Calculated properties

Within DFT-r2SCAN, Fe4BaCsAs4 (Cmmm) is found to have an energy of formation of -0.51 eV/atom.
sodium rhenate(VII) (I41/a) was studied in DFT-PBE, where its energy of formation equals -1.86 eV/atom. When NaReO4 (I41/a) is measured, the formation enthalpy is -1042 kJ/mol (298.15 K).
Within DFT-PBE, ScCrHfO5 (Cc) is found to have an energy of formation of -2.96 eV/atom.
Pt5Li11 (Pm-3m) was studied in DFT-r2SCAN, where its energy of formation equals -0.46 eV/atom.
cubic lanthanum(III) hydride was studied in DFT-r2SCAN, where its energy of formation equals -0.68 eV/atom.
ScCuK2F6 (Fm-3m) was studied in DFT-r2SCAN, where its energy of formation equals -3.14 eV/atom.
Cu3Gd2Li15 (P4/mmm) was studied in r2SCAN+rVV10, where its energy of formation equals -0.01 eV/atom.
AlRb3F6 (Fm-3m) was studied in DFT-PBE, where its energy of formation equals -3.12 eV/atom.
Ce3U2O10 (R-3m) was studied in r2SCAN+U, where its energy of formation equals -3.74 eV/atom.
Within DFT-r2SCAN, LuAu3Cl6 (R-3) is found to have an energy of formation of -1.18 eV/atom.
AlMn2Ti2C3 (P63/mmc) was studied in DFT-r2SCAN, where its energy of formation equals -0.59 eV/atom.
Within r2SCAN+U, Tl2MoBr4 (P4/mmm) is found to have an energy of formation of -0.85 eV/atom.
Within DFT-r2SCAN, Hg3Sr2Ba2O7 (R-3m) is found to have an energy of formation of -1.95 eV/atom.
Within rev-vdW-DF2, MgBi2Te4 (R-3m) is found to have an energy of formation of -0.40 eV/atom.
chlorargyrite (silver(I) chloride) was studied in r2SCAN+rVV10, where its energy of formation equals -0.67 eV/atom. As measured, it has a formation enthalpy of -127.1 kJ/mol (chlorargyrite, 298.15 K).
V3Sn2Se2 (R-3m) (no spin) was studied in DFT-r2SCAN, where its energy of formation equals -0.36 eV/atom.
MnReSi (P-62m) was studied in DFT-r2SCAN, where its energy of formation equals -0.28 eV/atom.
Within r2SCAN+rVV10, Ag2BiTeI3 (Amm2) is found to have an energy of formation of -0.31 eV/atom.
rhombohedral BiAlO3 (R3c) was studied in r2SCAN+rVV10, where its energy of formation equals -2.35 eV/atom.
Within DFT-r2SCAN, Al2MgCu2Te5 (Cm) is found to have an energy of formation of -0.53 eV/atom.
WTaC2 (R-3m) was studied in r2SCAN+rVV10, where its energy of formation equals -0.23 eV/atom.
Within DFT-PBE, Mg2Sb4Te5 (R-3m) is found to have an energy of formation of -0.35 eV/atom.
Na2Te (Fm-3m) was studied in DFT-HSE06, where its energy of formation equals -1.06 eV/atom. Experiment gives it a formation enthalpy of -84 kcal/mol (298 K).
Within DFT-r2SCAN, RhMn3Sc2 (P63/mmc) is found to have an energy of formation of -0.39 eV/atom.
Bi3Ba (Pm-3m) was studied in r2SCAN+rVV10, where its energy of formation equals -0.56 eV/atom.
caesium diuranate (C2/m) was studied in DFT-r2SCAN, where its energy of formation equals -3.03 eV/atom. Experiment gives it a formation enthalpy of -3220.1 kJ/mol, or -3.034 eV/atom (single crystal, 298.15 K, recalculated with revised auxiliary data, solution calorimetry).
Cs2NiBr6 (Fm-3m) was studied in r2SCAN+rVV10, where its energy of formation equals -1.16 eV/atom.
CaGe3Br8 (R-3m) was studied in r2SCAN+rVV10, where its energy of formation equals -0.98 eV/atom.
Within PBE+U, Fe4F13 (Cm) is found to have an energy of formation of -2.44 eV/atom.
lanthanum sulfoiodide (R-3m) was studied in r2SCAN+rVV10, where its energy of formation equals -2.21 eV/atom.
Within DFT-PBE, FeSi-type manganese silicide is found to have an energy of formation of -0.45 eV/atom. As measured, it has a formation enthalpy of -14.48 kcal/mol (298 K).
FeCa4O5 (C2/m) was studied in PBE+U, where its energy of formation equals -2.84 eV/atom.